crystal & space group & theory & result \\
\hline
lithium hexafluoroarsenate & R$\bar{3}$, rhombohedral & DFT (r2SCAN) & volume 11.5 Å³ per atom \\
Bi8GaB23S48 & P1 & r2SCAN+rVV10 & formation energy -0.45 eV per atom \\